Calculated properties

reactant adduct in the vapor-phase protolysis step Ti(CH3)Cl3 + HCOOH → Ti(HCOO)Cl3 + CH4, singlet spin state
functional: PBE0-D3(BJ)//ωB97X-D3(BJ)
remark: not checked against measurements
enthalpy relative to the separated reactants at 298 K: -40.7 kJ mol⁻¹

decomposition of surface-bound CH2CHCCH to surface-bound CHCHCCH and hydrogen adatom on Rh(100)
functional: rev-vdW-DF2
length of the breaking C-H bond in the transition state: 1.62 Å
abs(ν_imag) at the TS, rigid slab: 776 1/cm
net QTAIM charge on the adsorbate in the transition state: -0.50 e
zero-point energy correction to the forward activation energy: -0.13 eV